Calculated properties

Q: What does DD-PBE0 on HSE06 geometries give for Sb on Si's site next to Zn on Si's site in diamond cubic Si in Fd-3m (charge 0, spin 1/2, about Cs symmetry, nucleus: Si with 4 Si at 2.36 to 2.37 Å, 3.81 Å from the atom with the most spin, mean of 2 alike) (remark: probably depends on the cell's size; the isotropic part lacks core polarization)?
A: The isotropic ²⁹Si hyperfine coupling a is -8.71 MHz and the axial ²⁹Si hyperfine coupling b (A∥ = a + 2b) is -3.97 MHz.

Q: What does LC-ωPBE-D3(BJ)/SMD//B3LYP-D4 give for the aqueous cleavage of the Si-H bond of SiH(SiH3)2-H (a cluster model of silicon) by F⁻ with NH4⁺ (3 further explicit waters, etchant at 1 mol/L, its parts already together, associative path) (remark: this method missed its lab check)?
A: The Gibbs energy barrier at 25 °C (largest rise from the reactants or any minimum reached first) is 106.0 kJ/mol and the log10 of the Eyring rate per bond in s⁻¹ (25 °C, 1 mol/L of preassociated etchant) is -5.8.

Q: What does CCSD(T)//ωB97X-D3(BJ) give for the gas-phase dissociation Zr(NMe2)(OH)2 → Zr(OH)2 + NMe2 (remark: not checked against measurements; a ground state's spin is unsure)?
A: The bond dissociation energy at 0 K is 4.17 eV.

Task: estimate the r²SCAN ΔSCF on r²SCAN+rVV10 geometries result for a C atom (in C3H9HfO3; bonded to 3 H and O; one of 3 alike) of the adsorbed product of the step O-H* + Hf(OMe)4 → O-Hf(OMe)3* + MeOH on monoclinic HfO2(-111) hydroxylated to 2.3 bridged and 2.3 terminal OH groups/nm² (coverage 0.76 per nm²) (remark: not checked against measurements; the product may have lower forms).
Answer: core-level C 1s binding-energy shift (relative to C bonded to 3 H and O in gaseous Hf(OMe)4) 0.00 eV, initial-state part of the C 1s shift (relative to C bonded to 3 H and O in gaseous Hf(OMe)4) 0.82 eV and final-state (screening) part of the C 1s shift (relative to C bonded to 3 H and O in gaseous Hf(OMe)4) -0.82 eV

Q: What does r²SCAN+rVV10 give for rocksalt-structured ZnO with substitutional Sr at a cation fraction of 16.7% (stress-free, one quasi-random Zn40Sr8O48 cell) (remark: this method missed its lab check)?
A: The energy relative to the wurtzite phase is 132.6 meV per formula unit.

Task: estimate the ωB97M-V//ωB97X-D3(BJ) result for dissociative electron capture by gaseous ZnH(SiH3) to form the ZnH⁻ anion and neutral SiH3 (remark: not checked against measurements).
Answer: thermochemical threshold energy at 0 K 2.16 eV

Task: estimate the PBEsol on HSE06 geometries result for the H interstitial neighboring substitutional P on the Si site (H_{i}–P_{Si}) in beta-trisilicon tetranitride (charge -1, spin 1/2, about C1 symmetry, nucleus: Si with 4 N at 1.72 to 1.74 Å, 2.59 Å from the atom with the most spin) (remark: this charge is never the stable one; the isotropic part lacks core polarization).
Answer: isotropic ²⁹Si hyperfine coupling a -18.2 MHz and axial ²⁹Si hyperfine coupling b (A∥ = a + 2b) -1.91 MHz

Q: What does scalar-relativistic CCSD(T) give for a two-atom system of uncharged Br and Tl in free space (lowest electronic state found, relative to the separate atoms) (remark: not checked against measurements; lacks spin-orbit coupling, which matters here)?
A: The interaction energy (1.8 Å apart) is 5.672 eV, the interaction energy (2 Å apart) is 0.047 eV and the interaction energy (2.2 Å apart) is -2.531 eV.

Q: What does rev-vdW-DF2 give for an adlayer of NH2 on Al-terminated θ-CuAl2(001) (1.46 nm² cell) (remark: the surface itself rearranges; at best metastable in rev-vdW-DF2; lies above a mixture of thinner and denser layers in rev-vdW-DF2; may be far too high, as forms that rebuild the surface were set aside)?
A: The work function (12.3 per nm²) is 2.45 eV, the mean Bader charge per adsorbate (12.3 per nm²) is -0.85 e, the work function (13.7 per nm²) is 2.42 eV and the mean Bader charge per adsorbate (13.7 per nm²) is -0.86 e.

Task: estimate the HSE06 hybrid DFT result for substitutional Hg on the Al site (HgAl) in aluminium nitride (AlN) (in its lowest form at each charge) (remark: not checked against measurements).
Answer: relaxation volume (charge +1, Fermi level at the valence band top) 11.2 Å³, relaxation volume (charge +1, Fermi level at the conduction band bottom) 18.2 Å³, slope of the formation energy with tensile biaxial strain in the (001) plane (charge +1, Fermi level at the valence band top) -133 meV/%, slope of the formation energy with tensile strain under uniaxial stress along [100] (charge +1, Fermi level at the valence band top, minimum over orientations) -95 meV/% and slope of the formation energy with tensile strain under uniaxial stress along [100] (charge +1, Fermi level at the valence band top, maximum over orientations) -23 meV/%

Task: estimate the r²SCAN+rVV10 result for one H2O molecule in non-crystalline SiO2 with 1 mol of OH per 6 mol of Si (simulation cell Si36O75H6) (at one cell's bottleneck, centred 2.34 Å from the nearest atom of the undisturbed glass, closest contact H to O 2.34 Å, at the transition state) (remark: the glass is a bond-switching model; a lower path may be missing).
Answer: harmonic wavenumber of the guest with the glass held still (highest mode) 3880 cm-1, harmonic wavenumber of the guest with the glass held still (2nd highest mode) 3770 cm-1, harmonic wavenumber of the guest with the glass held still (3rd highest mode) 1590 cm-1, harmonic wavenumber of the guest with the glass held still (4th highest mode) 350 cm-1, harmonic wavenumber of the guest with the glass held still (5th highest mode) 300 cm-1 and harmonic wavenumber of the guest with the glass held still (6th highest mode) 260 cm-1

Q: What does rev-vdW-DF2//r²SCAN+rVV10 give for the reaction O-H* + MoCl5 → O-MoCl4* + HCl at a full inhibitor layer of acetic acid (bound by AcOH + OH* → C2H3O2* + H2O; 4.5 per nm²), less one molecule per cell, on hydroxylated monoclinic ZrO2(-111), with 4.5 bridging OH per nm² (1.33 nm² cell) (remark: not checked against measurements; an unconfirmed saddle)?
A: The transition-state energy (relative to the separated reactants) is -0.17 eV, the activation barrier (from the adsorbed state) is 0.66 eV and the shift of the transition-state energy by the inhibitor (inhibited less uninhibited surface, each at its best site) is 1.53 eV.

Task: estimate the LAK on r²SCAN geometries result for an In atom (neighbours O at 2.07, 2.12 and 2.15 Å; nearest metal Ga at 3.15 Å; 1.52 Å from the defect) with the most spin in its sphere at an O vacancy (charge +1; the missing O was bonded to 2 In and 1 Zn; nearest metals In at 1.5 Å, In at 2.5 Å, Zn at 2.7 Å, Ga at 3.2 Å and In at 3.5 Å) in a-InGaZnO (In:Ga:Zn = 3:1:1) (remark: not checked against measurements; a learned potential made the glass; the isotropic part lacks core polarization; this form is never the stable one in HSE06).
Answer: isotropic ¹¹⁵In hyperfine coupling 6808 MHz, principal ¹¹⁵In hyperfine value (smallest in size) 6697 MHz, principal ¹¹⁵In hyperfine value (middle in size) 6703 MHz and principal ¹¹⁵In hyperfine value (largest in size) 7024 MHz

Q: What does GGA-PBEsol give for In at the Σ5 (310)[001] symmetric tilt grain boundary in fcc Cu (one solute atom per 0.81 nm²) (remark: only its sign in r2SCAN was checked against measurements)?
A: The Rice-Wang change in the work of separation per solute atom (negative if embrittling) (solute at its most stable site on either fracture surface) is -0.25 eV.

Q: What does r²SCAN + Boltzmann transport give for tetragonal pentamolybdenum trisilicide in No. 140 (remark: this method missed its lab check; the mean free path is too short for Boltzmann transport to be reliable)?
A: The electron mean free path at 295 K, as ρλ over the phonon-limited resistivity (along a) is 3.82 nm, the electron mean free path at 295 K, as ρλ over the phonon-limited resistivity (along c) is 3.68 nm, the current-weighted electron mean free path at 295 K (along a) is 4.24 nm and the current-weighted electron mean free path at 295 K (along c) is 4.22 nm.

Q: What does RPBE give for an asymmetric Σ5 (430)/(100) [001] tilt boundary in fcc rhodium (remark: the same calculation in r2SCAN missed its lab check)?
A: The grain boundary energy is 1.441 J/m².

Q: What does CCSD(T)//ωB97X-D3(BJ) give for gas-phase IrOBr4 fragmenting into IrOBr3 and atomic bromine (remark: not checked against measurements; some of this molecule's thresholds have a large triples correction)?
A: The bond dissociation energy at 0 K is 0.81 eV.

Task: estimate the transition-state theory on r²SCAN+rVV10 result for the reaction HfCp(NMe2)3 → Hf(C5H5)(NMe2)2* + NMe2* (HfCp(NMe2)3 = (cyclopentadienyl)tris(dimethylamido)hafnium) at a full inhibitor layer of 1-hexyne (bound by BuCCH → C6H9* + ½ H2; 6.3 per nm²), less one molecule per cell, on bare Ru(0001) (1.57 nm² cell, gas at 10 Pa) (remark: not checked against measurements; a structure isn't fully relaxed; a surface atom is drawn up, over an unknown barrier; from a constrained structure, not a true saddle; with estimated vibrations).
Answer: log10 of the prefactor of the reaction from the adsorbed state in s⁻¹ (250 °C) 8.4 and log10 of the rate constant of the reaction from the adsorbed state in s⁻¹ (250 °C) -56.6

Task: estimate the r²SCAN-D4//ωB97X-D3(BJ) result for the gas-phase dissociative electron attachment e⁻ + SnCl(OH) → SnCl⁻ + OH (remark: not checked against measurements).
Answer: thermochemical threshold energy at 0 K 2.51 eV

Q: What does CCSD(T)//PBE0-D3(BJ) give for the gas-phase reaction SePhCl → SeCl + Ph (remark: not checked against measurements)?
A: The bond dissociation enthalpy at 298 K is 306.8 kJ/mol.

Q: What does HISS give for oxygen vacancy in amorphous indium–gallium–zinc oxide (In:Ga:Zn atomic ratio 3:1:2) (168-atom sample no. 1) (remark: a learned potential made the glass; not checked against measurements; corrected for the glass's own relaxation)?
A: The long-range migration barrier from the deepest site (charge +2) is 1.45 eV.

Task: estimate the transition-state theory on rev-vdW-DF2//r²SCAN+rVV10 result for MoO2Cl2 adsorbed on a full inhibitor layer of benzotriazole (bound by benzotriazole + OH* → C6H4N3* + H2O; 3.6 per nm²) on OH-terminated amorphous Al2O3 (7.2 OH nm⁻²) (1.11 nm² cell, gas at 10 Pa) (remark: not checked against measurements; one patch of a glass that a learned potential made; the slab has a lower form; with estimated vibrations).
Answer: log10 of the equilibrium fractional coverage by the intact molecule, ignoring reactions (400 °C) -10.3

Q: What does ωB97M-V//ωB97X-D3(BJ) give for gaseous LaO(OH) (name: hydroxooxolanthanum) (remark: not checked against measurements)?
A: The vertical ionization energy is 8.40 eV, the adiabatic ionization energy is 8.03 eV, the vertical electron affinity is 0.56 eV, the adiabatic electron affinity is 0.54 eV and the anion vertical detachment energy is 0.67 eV.

Task: estimate the HSE06 hybrid DFT result for the Si vacancy neighboring substitutional B on the Si site (VSi–BSi) in zinc-blende Si0.5Ge0.5 (an ordered alloy, charge 0, spin 1/2, about Cs symmetry).
Answer: net spin on all the B atoms 0.01 electrons, net spin on all the Ge atoms 0.71 electrons and net spin on all the Si atoms 0.28 electrons

Q: What does LAK on r²SCAN geometries give for an H atom (neighbours Ga at 1.63 Å (which has 3 O), Ga at 1.84 Å (3 O); nearest O at 2.65 and 2.76 Å) at an O vacancy holding one H (charge 0; as H on metal; the missing O was bonded to 3 Ga; nearest metals Ga at 1.6 Å, Ga at 1.9 Å, Ga at 2.1 Å, Ga at 3.6 Å and Ga at 3.6 Å) in amorphous Ga-Zn-O with Ga:Zn = 2:1 (remark: a learned potential made the glass; this form is never the stable one in HSE06)?
A: The net s spin on the atom (in its PAW sphere) is 0.029 electrons.

Task: estimate the r2SCAN meta-GGA result for the fcc Ir(111) / 4 atomic planes of fcc Al(111) / fcc Ir(111) junction (listed from the bottom up, strained by up to 2.5%, close-packed rows parallel, the two leads twinned) (remark: an idealized interface; a layer is distorted or partly rebuilt).
Answer: net Bader charge per area of the lower Ir -18.7 e/nm², net Bader charge per area of the Al 37.4 e/nm² and net Bader charge per area of the upper Ir -18.7 e/nm²

Task: estimate the HSE06 on r²SCAN geometries result for a Ga atom (neighbours O at 1.89, 1.93, 2.04 and 2.17 Å; H at 1.97 Å; nearest metal Ga at 2.72 Å; 1.76 Å from the defect) with the most spin in its sphere at an O vacancy holding one H (charge 0; as H on metal; the missing O was bonded to 2 Ga and 1 Zn; nearest metals Ga at 1.8 Å, Zn at 2.0 Å, Ga at 2.2 Å, Ga at 2.6 Å and Ga at 2.8 Å) in amorphous Ga-Zn oxide (Ga:Zn = 5:1) (remark: not checked against measurements; a learned potential made the glass; this method's Ga and In couplings were 30 to 70% too small in two measured radicals; the isotropic part lacks core polarization; this form is never the stable one in HSE06).
Answer: isotropic ⁶⁹Ga hyperfine coupling 2045 MHz, principal ⁶⁹Ga hyperfine value (smallest in size) 2002 MHz, principal ⁶⁹Ga hyperfine value (middle in size) 2002 MHz and principal ⁶⁹Ga hyperfine value (largest in size) 2131 MHz

Q: What does HSE06 hybrid DFT give for extra O atom at an interstitial site near the amorphous SiO2/amorphous InGaZnO4 interface (1.6 Å into the amorphous SiO2 from interface 2, bonded to 2 O at charge +2, bonded to 2 Si at charge -2) (remark: one site in one model; the defect moves or rebonds away from this site; not converged with the cell's size; this method missed its lab check)?
A: The transition level above valence band of amorphous InGaZnO4 (0/-2) is 2.18 eV, the transition level below conduction band of amorphous InGaZnO4 (0/-2) is 0.44 eV, the transition level above valence band of amorphous SiO2 (0/-2) is 3.23 eV and the transition level below conduction band of amorphous SiO2 (0/-2) is 4.24 eV.

Q: What does optB88-vdW//rev-vdW-DF2 give for Al(CH3CH(CH2)CH3)3 adsorbed on Al/Ni-terminated NiAl(110) precovered with 7.3 CO per nm² (1.64 nm² cell) (remark: the same calculation in rev-vdW-DF2 missed its lab check on clean surfaces; it may split as it lands)?
A: The adsorption energy (negative if bound) is -1.02 eV.

Q: What does harmonic transition-state theory on r²SCAN+rVV10//rev-vdW-DF2 give for SiBrCl3* → SiBrCl2* + Cl* on the Si-terminated C54-TiSi2(111) surface (remark: the same calculation in rev-vdW-DF2 missed its lab check on barriers)?
A: The log10 of the forward rate constant in s⁻¹ (200 °C) is 5.2, the log10 of the forward rate constant in s⁻¹ (300 °C) is 6.5, the log10 of the forward rate constant in s⁻¹ (400 °C) is 7.4, the log10 of the backward rate constant in s⁻¹ (300 °C, per site at unit coverages) is 0.5 and the log10 of the reaction probability per collision from the gas (300 °C) is -6.8.

Task: estimate the PBEsol (partly with r²SCAN force constants) + T-matrix result for an erbium atom occupying a carbon lattice site in 3C-SiC in F-43m (charge +3, Er relaxed off the site, like an interstitial beside a vacancy) (remark: not checked against measurements; the defect's scattering is probably a little low; a weak resonance can come from the cell's size; from a small supercell, whose images affect the defect strongly).
Answer: resonant phonon-scattering frequency 2.2 THz

Q: What does r²SCAN with semicore states give for an In atom (bonded to 5 O at 1.99 to 2.37 Å) in low-density a-InGaZnO4 (ρ = 4.75 g/cm³) (defect-free, quenched sample 4) (remark: such values missed their lab check, which had only other elements; a learned potential made the glass)?
A: The quadrupole coupling C_Q of ¹¹⁵In is -257 MHz.